A surface Mo atom (bonded to 10 Mo, and to F of the adsorbate; level with the adsorbate-free surface's top heavy atom; one of 9 alike) beside reacted MoF6 (split into F4Mo (on Mo) and 2 × F (on Mo)) on bare Mo(110) (coverage 0.89 per nm²) was studied in RPBE ΔSCF on r2SCAN+rVV10 geometries (remark: its lab check passed, but had no case like this; other products may be lower), where its E$_B$(Mo 3d5/2) (E$_F$ = 0, calibrated to one experimental line) equals 227.77 eV and its XPS chemical shift of Mo 3d5/2 from the substrate component equals -0.13 eV.